When orthorhombic MgSc$_{3}$GeN$_{5}$ [#36] is calculated with r²SCAN, the mass per unit volume is 4.44 g/cc, the ΔE vs. competing phases is 84 meV/atom and the E$_{coh}$ is 5.68 eV atom⁻¹.
We ran r²SCAN on tetragonal SrSc$_{2}$O$_{2}$ (strontium scandium oxide) [#123] and found that its mass per unit volume is 3.36 g/cc, its ΔE vs. competing phases is 89 meV/atom, its E$_{coh}$ is 5.59 eV atom⁻¹ and its DOS at E$_{F}$ is 0.40 per eV per atom.
When Mn3Ni [P-4m2] is calculated with r²SCAN, the mass per unit volume is 7.12 g/cc, the ΔE vs. competing phases is 30 meV/atom, the E$_{coh}$ is 3.70 eV atom⁻¹ and the DOS at E$_{F}$ is 0.69 per eV per atom.
We ran r²SCAN on Zr4PtSi4 [P21/c] and found that its mass per unit volume is 7.06 g/cc, its ΔE vs. competing phases is 167 meV/atom, its E$_{coh}$ is 6.13 eV atom⁻¹ and its DOS at E$_{F}$ is 0.36 per eV per atom.
We ran r²SCAN on GdWC2 [Pnma] and found that its mass per unit volume is 11.42 g/cc, its ΔE vs. competing phases is 10 meV/atom, its E$_{coh}$ is 7.13 eV atom⁻¹ and its DOS at E$_{F}$ is 0.28 per eV per atom.
When orthorhombic intermetallic Y$_{4}$Co$_{19}$Ir [#65] is calculated with r²SCAN, the mass per unit volume is 8.23 g/cc, the ΔE vs. competing phases is 32 meV/atom, the E$_{coh}$ is 4.85 eV atom⁻¹ and the DOS at E$_{F}$ is 0.74 per eV per atom.
We ran r²SCAN+rVV10 on triclinic YReNSeF$_{2}$ [#2] and found that its mass per unit volume is 7.68 g/cc, its ΔE vs. competing phases is 100 meV/atom and its E$_{coh}$ is 5.91 eV atom⁻¹.
We ran r²SCAN on hexagonal ScNi$_{2}$Al$_{2}$Si (scandium nickel aluminum silicide) [#189] and found that its mass per unit volume is 4.78 g/cc, its ΔE vs. competing phases is 88 meV/atom, its E$_{coh}$ is 4.86 eV atom⁻¹ and its DOS at E$_{F}$ is 0.42 per eV per atom.
Measurements on LiTiO2 (Fm-3m) find a density of 3.8 g/cm³ (powder, cubic, disordered Li and Ti). We ran r²SCAN on layered LiTiO2 [R-3m] and found that its mass per unit volume is 3.95 g/cc, its ΔE vs. competing phases is 35 meV/atom, its E$_{coh}$ is 5.82 eV atom⁻¹ and its DOS at E$_{F}$ is 0.26 per eV per atom.
We ran r²SCAN+rVV10 on BiCuInSe4 [P63/mmc] and found that its mass per unit volume is 6.69 g/cc, its ΔE vs. competing phases is 27 meV/atom, its E$_{coh}$ is 3.31 eV atom⁻¹ and its DOS at E$_{F}$ is 0.18 per eV per atom.
When monoclinic Ag$_{2}$TaSbO$_{6}$ [#15] is calculated with SCAN, the mass per unit volume is 7.19 g/cc.
When Au2InSn2Si3 [P-3m1] is calculated with r²SCAN, the mass per unit volume is 7.52 g/cc, the ΔE vs. competing phases is 64 meV/atom, the E$_{coh}$ is 3.77 eV atom⁻¹ and the DOS at E$_{F}$ is 0.22 per eV per atom.
We ran r²SCAN on orthorhombic Mn$_{3}$AlAs$_{3}$ (manganese aluminum arsenide) [#20] and found that its mass per unit volume is 4.69 g/cc, its ΔE vs. competing phases is 23 meV/atom and its E$_{coh}$ is 3.59 eV atom⁻¹.
When orthorhombic Zr$_{3}$Se$_{5}$ (zirconium selenide) [#36] is calculated with r²SCAN+rVV10, the mass per unit volume is 5.77 g/cc, the ΔE vs. competing phases is 0 meV/atom, the E$_{coh}$ is 5.52 eV atom⁻¹ and the DOS at E$_{F}$ is 0.47 per eV per atom.
When monoclinic Cu$_{2}$Hg$_{2}$SnO$_{5}$ (copper mercury tin oxide) [#15] is calculated with r²SCAN+rVV10, the mass per unit volume is 7.03 g/cc, the ΔE vs. competing phases is 199 meV/atom and the E$_{coh}$ is 3.54 eV atom⁻¹.
When rhombohedral CuCo$_{2}$Se$_{3}$ (copper cobalt selenide) [#160] is calculated with r²SCAN+rVV10, the mass per unit volume is 6.87 g/cc, the ΔE vs. competing phases is 130 meV/atom and the E$_{coh}$ is 3.90 eV atom⁻¹.
When trigonal intermetallic MgPtSn$_{2}$ [#164] is calculated with r²SCAN, the mass per unit volume is 7.73 g/cc, the ΔE vs. competing phases is 123 meV/atom, the E$_{coh}$ is 3.90 eV atom⁻¹ and the DOS at E$_{F}$ is 0.39 per eV per atom.
We ran r²SCAN on triclinic In$_{2}$TaO$_{5}$ (indium tantalum oxide) [#1] and found that its mass per unit volume is 7.38 g/cc, its ΔE vs. competing phases is 52 meV/atom and its E$_{coh}$ is 5.68 eV atom⁻¹.
We ran r²SCAN on trigonal Cu$_{2}$ScAlO$_{4}$ (copper scandium aluminum oxide) [#143] and found that its mass per unit volume is 4.84 g/cc, its ΔE vs. competing phases is 68 meV/atom and its E$_{coh}$ is 5.72 eV atom⁻¹.
We ran r²SCAN on MgMo2B2 [Cmmm] and found that its mass per unit volume is 6.63 g/cc, its ΔE vs. competing phases is 154 meV/atom, its E$_{coh}$ is 5.34 eV atom⁻¹ and its DOS at E$_{F}$ is 0.60 per eV per atom.
When monoclinic Mg$_{2}$VO$_{3}$ (magnesium vanadium oxide) [#11] is calculated with r²SCAN+U, the mass per unit volume is 4.27 g/cc and the ΔE vs. competing phases is 3 meV/atom.
When triclinic SiSO$_{4}$ [#1] is calculated with r²SCAN+rVV10, the mass per unit volume is 2.76 g/cc, the ΔE vs. competing phases is 31 meV/atom and the E$_{coh}$ is 5.25 eV atom⁻¹.
When monoclinic Ta$_{4}$SnAs$_{5}$ (tantalum tin arsenide) [#8] is calculated with r²SCAN+rVV10, the mass per unit volume is 10.82 g/cc, the ΔE vs. competing phases is 40 meV/atom, the E$_{coh}$ is 5.74 eV atom⁻¹ and the DOS at E$_{F}$ is 0.18 per eV per atom.
We ran r²SCAN on Ga2HfTaN5 [Pca21] and found that its mass per unit volume is 8.59 g/cc, its ΔE vs. competing phases is 93 meV/atom and its E$_{coh}$ is 5.94 eV atom⁻¹.
When Ni4Si3 [Pnma] is calculated with r²SCAN, the mass per unit volume is 6.62 g/cc, the ΔE vs. competing phases is 29 meV/atom, the E$_{coh}$ is 5.13 eV atom⁻¹ and the DOS at E$_{F}$ is 0.46 per eV per atom.
We ran r²SCAN+rVV10 on SrRu2Te5 [P21/c] and found that its mass per unit volume is 7.18 g/cc, its ΔE vs. competing phases is 133 meV/atom and its E$_{coh}$ is 4.17 eV atom⁻¹.
When monoclinic LiB$_{2}$H$_{7}$ [#5] is calculated with r²SCAN, the mass per unit volume is 0.66 g/cc, the ΔE vs. competing phases is 58 meV/atom and the E$_{coh}$ is 3.24 eV atom⁻¹.
We ran r²SCAN+rVV10 on monoclinic LuNiGa$_{2}$S$_{5}$ (lutetium nickel gallium sulfide) [#7] and found that its mass per unit volume is 4.83 g/cc, its E$_{coh}$ is 4.55 eV atom⁻¹ and its DOS at E$_{F}$ is 0.089 per eV per atom.
When tetragonal PbAuInO$_{5}$ (lead gold indium oxide) [#90] is calculated with r²SCAN+rVV10, the mass per unit volume is 10.31 g/cc, the ΔE vs. competing phases is 54 meV/atom, the E$_{coh}$ is 3.99 eV atom⁻¹ and the DOS at E$_{F}$ is 0.08 per eV per atom.
When rhombohedral Al$_{5}$C$_{4}$ (aluminum carbide) [#160] (spin polarisation off) is calculated with r²SCAN, the mass per unit volume is 2.89 g/cc, the E$_{coh}$ is 5.44 eV atom⁻¹ and the DOS at E$_{F}$ is 0.327 per eV per atom.
We ran r²SCAN+rVV10 on trigonal PtAlCrSe$_{4}$ (platinum aluminum chromium selenide) [#156] and found that its mass per unit volume is 6.63 g/cc, its ΔE vs. competing phases is 113 meV/atom, its E$_{coh}$ is 4.17 eV atom⁻¹ and its DOS at E$_{F}$ is 0.23 per eV per atom.
We ran r²SCAN+rVV10 on monoclinic ScSbS$_{3}$ [#11] and found that its mass per unit volume is 3.97 g/cc, its ΔE vs. competing phases is 67 meV/atom and its E$_{coh}$ is 4.45 eV atom⁻¹.